{"formula": "Hg7Al", "sg": "Fm-3m", "xc": "PET-OMat-S (machine-learned potential)", "elastic constant C11 [GPa]": 19.30, "elastic constant C12 [GPa]": 28.93, "elastic constant C44 [GPa]": -0.04}
{"formula": "WRu", "sg": "Pm-3m", "xc": "PBEsol", "remark": "doubtful: the cell is unstable against strain in DFT", "elastic constant C11 [GPa]": 31.57, "elastic constant C12 [GPa]": 455.4, "elastic constant C44 [GPa]": 97.98}
{"formula": "CoAl2", "sg": "I4/mmm, No. 139", "xc": "PBEsol", "remark": "doubtful: differences from other cells or methods may come from unequal k-meshes, smearings or other settings", "elastic constant C11 [GPa]": 186.7, "elastic constant C12 [GPa]": 156.5, "elastic constant C13 [GPa]": 117.8, "elastic constant C33 [GPa]": 210.6, "elastic constant C44 [GPa]": 148.6}
{"formula": "RhTi7", "sg": "Fm-3m, No. 225", "xc": "PET-OMAD-S (machine-learned potential)", "elastic constant C11 [GPa]": 71.65, "elastic constant C12 [GPa]": 147.8, "elastic constant C44 [GPa]": 23.81}
{"formula": "ScN (scandium(III) nitride)", "sg": "P-6m2, No. 187", "xc": "PBEsol", "remark": "doubtful: the cell is unstable against strain in DFT", "elastic constant C11 [GPa]": 382.6, "elastic constant C12 [GPa]": 137.5, "elastic constant C13 [GPa]": 13.30, "elastic constant C33 [GPa]": 620.4, "elastic constant C44 [GPa]": -22.16}
{"formula": "ZnSe (zinc monoselenide)", "sg": "P6_3/mmc, No. 194", "xc": "PET-OMat-S (machine-learned potential)", "elastic constant C11 [GPa]": 105.9, "elastic constant C12 [GPa]": 74.29, "elastic constant C13 [GPa]": 51.02, "elastic constant C33 [GPa]": 127.8, "elastic constant C44 [GPa]": -5.17}
{"formula": "Na2PbSnO4", "sg": "P-6m2, No. 187", "xc": "MACE-MPA-0 (machine-learned potential)", "elastic constant C11 [GPa]": 77.70, "elastic constant C12 [GPa]": 79.99, "elastic constant C13 [GPa]": 19.29, "elastic constant C33 [GPa]": 118.8, "elastic constant C44 [GPa]": 35.31}
{"formula": "VCo2Si3", "sg": "R3m, No. 160", "xc": "SevenNet-0 (machine-learned potential)", "elastic constant C11 [GPa]": 254.6, "elastic constant C12 [GPa]": 166.6, "elastic constant C13 [GPa]": 148.0, "elastic constant C33 [GPa]": 192.7, "elastic constant C44 [GPa]": -13.93}
{"formula": "AgCu2Al3", "sg": "P-3m1, No. 164", "xc": "EAM (force field)", "elastic constant C11 [GPa]": 73.37, "elastic constant C12 [GPa]": 68.19, "elastic constant C13 [GPa]": 52.60, "elastic constant C33 [GPa]": 153.8, "elastic constant C44 [GPa]": -0.83}
{"formula": "CaGeAs2", "sg": "I-42d, No. 122", "xc": "MACE-MPA-0 (machine-learned potential)", "elastic constant C11 [GPa]": 106.6, "elastic constant C12 [GPa]": 51.14, "elastic constant C13 [GPa]": 33.22, "elastic constant C33 [GPa]": 36.30, "elastic constant C44 [GPa]": 12.44}
{"formula": "Cd7Al", "sg": "Fm-3m, No. 225", "xc": "PET-OMat-S (machine-learned potential)", "elastic constant C11 [GPa]": 59.74, "elastic constant C12 [GPa]": 36.11, "elastic constant C44 [GPa]": -6.06}
{"formula": "NiNb", "sg": "Pm-3m", "xc": "LDA", "remark": "doubtful: the cell is unstable against strain in DFT", "elastic constant C11 [GPa]": 164.7, "elastic constant C12 [GPa]": 254.2, "elastic constant C44 [GPa]": 31.11}
{"formula": "Ru5Mo3", "sg": "P4/mmm", "xc": "PBEsol", "remark": "doubtful: the cell is unstable against strain in DFT", "elastic constant C11 [GPa]": 256.4, "elastic constant C12 [GPa]": 392.8, "elastic constant C13 [GPa]": 225.6, "elastic constant C33 [GPa]": 338.9, "elastic constant C44 [GPa]": 107.4}
{"formula": "Hf2PdZn", "sg": "Fm-3m, No. 225", "xc": "PET-MAD-S 1.6 (machine-learned potential)", "elastic constant C11 [GPa]": 118.5, "elastic constant C12 [GPa]": 136.8, "elastic constant C44 [GPa]": 34.96}
{"formula": "SrWF6", "sg": "R-3m", "xc": "PBEsol", "remark": "doubtful: the cell is unstable against strain in DFT", "elastic constant C11 [GPa]": 72.88, "elastic constant C12 [GPa]": 66.01, "elastic constant C13 [GPa]": 41.69, "elastic constant C33 [GPa]": 115.8, "elastic constant C44 [GPa]": -10.04}
{"formula": "Sc4SeTe2", "sg": "R-3m", "xc": "SevenNet-0 (machine-learned potential)", "elastic constant C11 [GPa]": 83.24, "elastic constant C12 [GPa]": 30.58, "elastic constant C13 [GPa]": 56.68, "elastic constant C33 [GPa]": 110.1, "elastic constant C44 [GPa]": 7.20}
{"formula": "CuNi2IO6", "sg": "R3, No. 146", "xc": "PBEsol", "remark": "doubtful: the cells may be in different spin or electronic states, so their differences needn't come from the stated change", "elastic constant C11 [GPa]": 222.0, "elastic constant C12 [GPa]": 158.6, "elastic constant C13 [GPa]": 89.76, "elastic constant C33 [GPa]": 147.4, "elastic constant C44 [GPa]": 12.80, "largest spin moment on one atom [μB]": 1.323}
{"formula": "TiAuNiGa", "sg": "F-43m, No. 216", "case": "in the unit cell of TiPdNiGa", "xc": "PET-OMat-S (machine-learned potential)", "elastic constant C11 [GPa]": 178.4, "elastic constant C12 [GPa]": 190.8, "elastic constant C44 [GPa]": 61.71}
{"formula": "Sc3O4Br", "sg": "P4/mmm", "xc": "MACE-MPA-0 (machine-learned potential)", "remark": "doubtful: the cell is unstable against strain in DFT", "elastic constant C11 [GPa]": 217.2, "elastic constant C12 [GPa]": 78.65, "elastic constant C13 [GPa]": -0.74, "elastic constant C33 [GPa]": 86.73, "elastic constant C44 [GPa]": -18.79}
{"formula": "ZnZr4In5", "sg": "P4/mmm", "xc": "PET-OMAD-S (machine-learned potential)", "elastic constant C11 [GPa]": 133.6, "elastic constant C12 [GPa]": 56.56, "elastic constant C13 [GPa]": 81.77, "elastic constant C33 [GPa]": 90.71, "elastic constant C44 [GPa]": -72.55}
{"formula": "LuBiO4", "sg": "I4_1/amd, No. 141", "xc": "PBEsol", "remark": "doubtful: the cell is unstable against strain in DFT", "elastic constant C11 [GPa]": 197.1, "elastic constant C12 [GPa]": 50.82, "elastic constant C13 [GPa]": 92.93, "elastic constant C33 [GPa]": 298.2, "elastic constant C44 [GPa]": 47.34}
{"formula": "Sr3Lu2O5Te", "sg": "P4/mmm, No. 123", "case": "in the unit cell of Sr3Sc2O5Te", "xc": "r2SCAN", "elastic constant C11 [GPa]": 155.2, "elastic constant C12 [GPa]": 192.5, "elastic constant C13 [GPa]": 79.61, "elastic constant C33 [GPa]": 126.8, "elastic constant C44 [GPa]": 38.70}
{"formula": "PdNi7Ge4", "sg": "P-3m1, No. 164", "xc": "SevenNet-0 (machine-learned potential)", "elastic constant C11 [GPa]": 199.5, "elastic constant C12 [GPa]": 202.6, "elastic constant C13 [GPa]": 108.1, "elastic constant C33 [GPa]": 185.9, "elastic constant C44 [GPa]": 15.86}
{"formula": "LuN2", "sg": "Fm-3m", "xc": "PBEsol", "remark": "doubtful: the cell is unstable against strain in DFT", "elastic constant C11 [GPa]": -38.78, "elastic constant C12 [GPa]": 244.2, "elastic constant C44 [GPa]": 46.44}